* Ge (Fd-3m), ordered alloy with Be on 1 of 16 Ge sites, neutral Ge15Be cell of symmetry F-43m, in shear on (111) along [11-2], other stresses relaxed: r²SCAN strain energy at 21% shear strain 88.8 meV/atom, strain energy at 24.5% shear strain 117.8 meV/atom, strain energy at 28% shear strain 148.5 meV/atom, strain energy at 31.5% shear strain 180.2 meV/atom, strain energy at 35% shear strain 212.4 meV/atom, strain energy at 38.5% shear strain 245.1 meV/atom
* AlN (P63mc), ordered alloy with Sb on 1 of 8 N sites, wurtzite structure, neutral Al8N7Sb cell of symmetry P3m1, in shear on (10-10) along [-12-10], other stresses relaxed: r²SCAN strain energy at 19.2% shear strain 98.9 meV/atom, strain energy at 20.1% shear strain 105.1 meV/atom
* trigonal SnS2 (P-3m1, #164), 1T, (0001)[-1100] shear, other stresses relaxed: r2SCAN+rVV10 (remark: the indices depend on the axes' setting, which may be turned 180° about c from the usual one) strain energy at 14% shear strain 12.5 meV/atom, strain energy at 17.5% shear strain 16.8 meV/atom
* GaN (F-43m), in tension along [111], other stresses relaxed: r²SCAN strain energy at 1% tensile strain 1.3 meV/atom, strain energy at 2.5% tensile strain 8.2 meV/atom, strain energy at 5% tensile strain 32.0 meV/atom, strain energy at 7.5% tensile strain 69.8 meV/atom, strain energy at 10% tensile strain 119.0 meV/atom, strain energy at 12.5% tensile strain 176.0 meV/atom